Ag in Fm-3m, N interstitial at the (111) CTB; r²SCAN (VASP); Bader charge of N at the lowest-energy site in the fault -1.0 e; minimum N–Ag separation for the most stable site within the fault 2.192 Å; nitrogen Bader net charge away from the fault (bulk-like site) -1.0 e; minimum N–Ag distance far from the fault plane 2.201 Å; defect relaxation volume away from the fault, in the bulk-like region 5.7 Å^3
bare Pd(111) surface, N atom (bonded to 2 C and Hf, and to Pd of the surface; one of 3 alike) of intact adsorbed HfCp(NMe2)3, surface concentration Γ = 0.95 nm⁻²; r²SCAN on r²SCAN+rVV10 geometries; ground-state q_Bader(N) -1.18 e; Bader charge on core-ionised N, counting the hole's positive charge -1.18 e; Bader electrons gained by the adsorbate upon core-hole creation (overestimates the charge transfer) 0.67
p(2×1)-O/W(110) (0.5 ML, threefold hollow), N atom (in H3N2; bonded to H and N, and to 2 W of the surface) of the adsorbed product of the step N2H4 → NHNH2* + H* (N2H4 dissociates at a bond to H), surface concentration Γ = 0.88 nm⁻²; r²SCAN on r²SCAN+rVV10 geometries (remark: the product may have lower forms); ground-state q_Bader(N) -0.88 e; Bader charge on core-ionised N, counting the hole's positive charge -0.93 e; Bader electrons gained by the adsorbate upon core-hole creation (overestimates the charge transfer) 0.56
HfZrO4 in Pc, defect pair of a N dopant on an O site and a Ti dopant on a Hf site (NO–TiHf), polar orthorhombic phase, Hf and Zr in alternate (001) planes, charge -1, on the O site with 2 Hf at 2.12 to 2.24 Å and 2 Zr at 2.15 to 2.26 Å, atom: N with 1 Ti at 1.90 Å, 2 Zr at 2.15 to 2.26 Å and 1 Hf at 2.23 Å, part of the defect; r2SCAN; N Bader charge q (ground state) -1.54 e
amorphous SiO2 with 4.1 F per nm², N atom (bonded to 2 C and Mo) of intact adsorbed Mo(NtBu)2(NMe2)2, coverage 0.69 per nm²; r²SCAN on r²SCAN+rVV10 geometries (remark: one small patch, and a learned potential made the glass; the surface is metastable, as it has a lower form); ground-state q_Bader(N) -1.17 e; Bader charge on core-ionised N, counting the hole's positive charge -1.16 e; Bader electrons gained by the adsorbate upon core-hole creation (overestimates the charge transfer) 0.06
(0001) face of wurtzite-structure ZnO after hydroxylation, carrying 5.6 OH bridges per nm², N atom (in C8H24N4Ta; bonded to 2 C and Ta; N-C 1.45 Å, N-Ta 2.03 Å) of the adsorbed product of the step O-H* + Ta(NMe2)5 → O-Ta(NMe2)4* + HNMe2, surface concentration Γ = 0.92 nm⁻²; r²SCAN on r²SCAN+rVV10 geometries (remark: the slab has an unscreened polarization field; the product may have lower forms); ground-state q_Bader(N) -1.25 e; Bader charge on core-ionised N, counting the hole's positive charge -1.19 e; Bader electrons gained by the adsorbate upon core-hole creation (overestimates the charge transfer) 0.22
clean C54-TiSi2(001), N atom (in C3H8N; bonded to 2 C, and to Ti of the surface) of reacted Ti(NEtMe)4 (split into C9H24N3Ti (on Si and Ti) and C3H8N (on Ti)), surface concentration Γ = 0.64 nm⁻²; r²SCAN on r²SCAN+rVV10 geometries (remark: the thin slab distorts; the surface is metastable, as it has a lower form; other products may be lower); ground-state q_Bader(N) -1.24 e; Bader charge on core-ionised N, counting the hole's positive charge -1.19 e; Bader electrons gained by the adsorbate upon core-hole creation (overestimates the charge transfer) 0.63
orthorhombic Hf0.5Zr0.5O2 capacitor with TiN(111) electrodes, N atom (bonded to 4 Ti at 1.85 to 2.42 Å; 2.2 Å from the defect's centre; 0.4 Å into the electrode from the electrode's outer plane that the polarization points towards) at interstitial O (2.6 Å into the electrode from the electrode's outer plane that the polarization points towards) in a stack; r2SCAN (remark: one small model of the interface; a lower structure may be missing; the stack's own moments are left out); q_Bader(N) in the ground state -1.55 e